DFT results

crystal & system & theory & result \\
\hline
(101)-oriented alpha-cristobalite SiO2 with a silanol number of 4.9 OH/nm2 (all single silanols) & reaction O-Si(SiCl3)Cl2* + N2H4 → O-Si(SiCl3)Cl(NHNH2)* + HCl (co-reactant's ligand exchange; following O-H* + Si2Cl6 → O-Si(SiCl3)Cl2* + HCl; the grafted Si is bonded to one O of the surface; SiCl3 = trichlorosilyl), lateral cell size 1.63 nm² & r²SCAN+rVV10 & post-step minus pre-step surface dipole moment per cell (outward positive, any released gas excluded) 0.20 e Å \\
Si(111) surface with each topmost Si atom bonded to one H atom & etch step (*Si)3SiI + HI(g) → (*Si)2SiI2 + *SiH (HI breaking the Si-Si back bond), 1.15 nm² slab model & r²SCAN+rVV10 & change in outward dipole moment per cell from the initial surface to the adsorbed products -0.07 e Å \\
H-terminated Si(001)-(2×1) & reaction GeH3SiH3(g) + H* → SiH3* + GeH4(g) (exchange with a surface group; the molecule's Si atom gives one of its own H atoms to the leaving group, and takes the surface's) at a surface Ge atom next to Si, lateral cell size 2.36 nm² & r²SCAN+rVV10 & Δμz per cell at the TS relative to the surface before reaction (z along the outward normal) 0.06 e Å; net Hirshfeld charge on the reacting Si centre at the saddle point 0.08 e; post-step minus pre-step surface dipole moment per cell (outward positive, any released gas excluded) 0.02 e Å \\
Ge(111) surface with each topmost Ge atom bonded to one F atom & etch step (*Ge)3GeF + H(g) → (*Ge)2GeHF + *Ge• (H• breaking the Ge-Ge back bond), 1.25 nm² slab model & r²SCAN+rVV10 & change in outward dipole moment per cell from the initial surface to the adsorbed products 0.17 e Å \\